DFT results

When the reaction [C6H5N]H* + Rh(acac)3 → [C6H5N]Rh(acac)2* + Hacac (Rh(acac)3 = tris(acetylacetonato)rhodium) at a full inhibitor layer of aniline (bound by aniline → C6H6N* + ½ H2; 1.9 per nm²) on clean Ru(0001) surface (in-plane cell area 1.57 nm²) is calculated with optB88-vdW//r²SCAN+rVV10 (remark: not checked against measurements), the adsorbed-product state energy with respect to the isolated reactants is -0.20 eV and the overall reaction energy, separated reactants to separated products is 0.56 eV.
When the reaction [C4H9O3P]H* + Hf(NMe2)4 → [C4H9O3P]Hf(NMe2)3* + HNMe2 (Hf(NMe2)4 = tetrakis(dimethylamido)hafnium) at a full inhibitor layer of butylphosphonic acid (bound by BuPO3H2 → PC4H10O3* + ½ H2; 4.8 per nm²), less one molecule per cell, on clean Pt(111) surface (in-plane cell area 1.67 nm²) is calculated with optB88-vdW//r²SCAN+rVV10 (remark: not checked against measurements; the reference layer relaxed to a lower form), the adsorbed-product state energy with respect to the isolated reactants is -2.98 eV and the overall reaction energy, separated reactants to separated products is -1.76 eV.
When the reaction Hf(NMe2)4 → C8H23HfN4* + H* (by C-H scission; Hf(NMe2)4 = tetrakis(dimethylamido)hafnium) at a full inhibitor layer of pinacolborane (bound by HBpin → BC6H12O2* + ½ H2; 2.7 per nm²), less one molecule per cell, on clean W(110) surface (in-plane cell area 1.48 nm²) is calculated with r²SCAN+rVV10 (remark: not checked against measurements; other bonds change too), the adsorbed-product state energy with respect to the isolated reactants is -1.96 eV.
We ran r²SCAN+rVV10 on the reaction HfCl4 → HfCl3* + Cl* at a full inhibitor layer of aniline (bound by aniline + OH* → C6H6N* + H2O; 4.9 per nm²), less one molecule per cell, on OH-terminated wurtzite ZnO(0001) with a bridging hydroxyl density of 5.6 nm⁻² (in-plane cell area 1.44 nm²) (remark: not checked against measurements; a product has no bond to the surface, and might desorb; a surface atom is drawn up, over an unknown barrier; other bonds change too; the polar slab has an unscreened field) and found that its adsorbed-product state energy with respect to the isolated reactants is -1.38 eV.
When the reaction Hf(NMe2)4 → HfC8H24N4(H)* (in which the surface's O-H bond parts, with what it took from the surface in brackets; Hf(NMe2)4 = tetrakis(dimethylamido)hafnium) at a full inhibitor layer of (dimethylamino)dimethyl(3,3,3-trifluoropropyl)silane (bound by SiMe2(C2H4CF3)(NMe2) + H* → SiC5H10F3* + C2H7N; 1.7 per nm²) on amorphous HfO$_{2}$ with 6.7 OH/nm² (in-plane cell area 1.19 nm²) is calculated with ωB97M-V//r²SCAN+rVV10 (remark: not checked against measurements; a product has no bond to the surface, and might desorb; one patch of a glass that a learned potential made), the adsorbed-product state energy with respect to the isolated reactants is -0.35 eV.
We ran rev-vdW-DF2//r²SCAN+rVV10 on the reaction HfCl4 → HfCl3* + Cl* at a full inhibitor layer of isopropanol (bound by iPrOH → C3H7O* + ½ H2; 3.4 per nm²), less one molecule per cell, on clean Cu(111) surface (in-plane cell area 1.48 nm²) (remark: not checked against measurements) and found that its adsorbed-product state energy with respect to the isolated reactants is -0.52 eV.
We ran ωB97M-V//r²SCAN+rVV10 on the reaction N-H* + Ru(tmm)(CO)3 → N-Ru(CO)3(tmm·H)* (Ru(tmm)(CO)3 = tricarbonyl(trimethylenemethane)ruthenium) on α-cristobalite SiO2(101) with 4.9 NH2 per nm² (1.63 nm² cell) (remark: not checked against measurements; the slab has a lower form; the surface is metastable, as it has a lower form) and found that its adsorbed-product state energy with respect to the isolated reactants is -0.31 eV.
We ran optB88-vdW//r²SCAN+rVV10 on the reaction Mo(CO)6 → Mo(CO)6* (between the inhibitors) at a full inhibitor layer of iodoethane (bound by EtI → C2H5* + I*; 2.6 per nm²), less one molecule per cell, on clean Mo(110) surface (in-plane cell area 1.54 nm²) (remark: not checked against measurements; the inhibitors move aside, over an unknown barrier) and found that its adsorbed-product state energy with respect to the isolated reactants is -3.53 eV.
When the reaction O-H* + Ru(EtCp)2 → O-Ru(EtCp)* + EtCpH (Ru(EtCp)2 = bis(ethylcyclopentadienyl)ruthenium) at a full inhibitor layer of butanethiol (bound by BuSH + OH* → C4H9S* + H2O; 4.1 per nm²), less one molecule per cell, on amorphous MoO$_{3}$ with 4.1 × 10¹⁴ OH/cm² (model of Mo native oxide) (in-plane cell area 1.46 nm²) is calculated with r²SCAN+rVV10 (remark: not checked against measurements; a spectator ligand has slipped on or left its metal; its electronic state is in doubt; one patch of a glass that a learned potential made; other bonds change too), the adsorbed-product state energy with respect to the isolated reactants is 0.52 eV.
We ran ωB97M-V//r²SCAN+rVV10 on the reaction Ru(tmm)(CO)3 → Ru(tmm)(CO)2* + CO (Ru(tmm)(CO)3 = tricarbonyl(trimethylenemethane)ruthenium) on GaN(0001) with 3/4 ML OH and 1/4 ML H$_{2}$O on the top-layer Ga atoms (in-plane cell area 1.05 nm²) (remark: not checked against measurements; the polar slab has an unscreened field; the slab has a lower form) and found that its adsorbed-product state energy with respect to the isolated reactants is 0.56 eV, its overall reaction energy, separated reactants to separated products is 0.70 eV and its byproduct desorption energy, E$_{des}$ is 0.14 eV.
We ran rev-vdW-DF2//r²SCAN+rVV10 on the reaction MoO2Br2 → MoOBr2* + O* on distorted bare cubic TaN(100) surface (in-plane cell area 1.54 nm²) (remark: not checked against measurements; a structure isn't fully relaxed; its electronic state is in doubt; other bonds change too; the ideal slab's distortion is peculiar to this cell; the product is barely a minimum) and found that its adsorbed-product state energy with respect to the isolated reactants is -4.68 eV.
When the reaction [C6H5N]H* + ZnEt2 → [C6H5N]ZnEt* + C2H6 (ZnEt2 = diethylzinc) at a full inhibitor layer of aniline (bound by aniline + OH* → C6H6N* + H2O; 4.5 per nm²), less one molecule per cell, on amorphous Al2O3 with 7.2 OH per nm² (1.11 nm² cell) is calculated with ωB97M-V//r²SCAN+rVV10 (remark: not checked against measurements; one patch of a glass that a learned potential made; the slab has a lower form), the adsorbed-product state energy with respect to the isolated reactants is -1.10 eV.